1. a-GaZnO (Ga:Zn = 1:1), O atom (bonded to 3 Ga and 1 Zn; to 3 Ga without the defect; 3.06 Å from the defect) at an O vacancy holding two H (charge 0; as two H on metals; the missing O was bonded to 2 Ga and 1 Zn; nearest metals Ga at 1.8 Å, Ga at 1.9 Å, Zn at 2.4 Å, Zn at 2.6 Å and Ga at 3.4 Å): HSE06 on r2SCAN geometries (remark: such values missed their lab check; a learned potential made the glass; includes a lasting rearrangement of the glass; the sign means little, as η is near 1) quadrupole coupling C_Q of ¹⁷O 2.35 MHz